Simulation summary

formula & space group & system & theory & remark & transition-state energy for splitting H2S in r2SCAN [eV] \\
\hline
orthorhombic RuNi5Sc6 & Cmmm, orthorhombic & (010) surface plane & r2SCAN & on (010), next to Sc, at a higher saddle than the lowest, with the bond at 1.48 Å & -0.432 \\